Simulation summary

formula, symmetry, system, method, result
Re3Cr2 intermetallic, P4/mmm, -, PET-OMat-S (machine-learned potential), bulk modulus 297 GPa
La3AuGa5, P-62m, -, PET-OMat-S (machine-learned potential), elastic constant C44 44.90 GPa; Poisson's ratio (Hill average) 0.307; longitudinal speed of sound in a polycrystal 3.550 km/s; transverse speed of sound in a polycrystal 1.874 km/s; elastic Debye temperature 217.6 K
NbW3S4Se4, Imm2, "+3% [001] uniaxial strain, lateral dimensions fixed", HSE06+D3(BJ), calculated band gap 0.00 eV
BaCa3Zn2N2As2, Pm, -, DFT (r2SCAN), onset of strong absorption (10 per μm) 2.195 eV; reflectance at 589 nm 32.45 %; refractive index at 589 nm 3.619; extinction coefficient at 589 nm 0.311; refractive index at 193 nm 1.651; extinction coefficient at 193 nm 1.799